Calculated properties

Formula; Symmetry; System; Functional; Remark; Result
La2YGa3N6; C2; -; PET-OMAD-S (machine-learned potential); -; E_form -0.88 eV per atom
HgPo; P3121; (10-10) surface, 13.3 Å film; rev-vdW-DF2; doubtful: it includes the strain energy of another functional's geometry; E_surf 0.49 J/m²
Ti3Mo2Al; P4/mmm, tetragonal; -; r2SCAN meta-GGA; -; "cell parameter a 3.228 Å; lattice constant c 9.214 Å; theoretical density 6.271 g/cm³; average nearest-neighbor distance 2.707 Å; shortest interatomic distance 2.661 Å"
BaSrPdAl(11-20) slab; R3m, rhombohedral; 8.8 Å film; HSE03; doubtful: it includes the strain energy of another functional's geometry; E_surf 0.53 J/m²
MgCd2HgTe4(11-20) slab; R3m, rhombohedral; 9.2 Å film; DFT (PBEsol); -; computed VBM–CBM gap 1.35 eV
Ga2TeSe; Pnma, orthorhombic; -; PBEsol+D3; -; average volume per atom 26.6 Å^3/atom
Ta2CSb2; R-3m, rhombohedral; sheet, 3 layers; HSE06+D3(BJ); -; average DOS within approximately ±0.2 eV of the Fermi level 0.322 states/eV per atom
beta-silver aluminium oxide; -; Pb incorporated on the Ag sublattice (PbAg), 1 in 8; r2SCAN meta-GGA; -; "cell parameter a 5.433 Å; b-axis lattice constant 7.082 Å; lattice constant c 5.440 Å; average distance from the dopant site to its 4 nearest neighbors 2.480 Å; volume change per atom 2.770 %"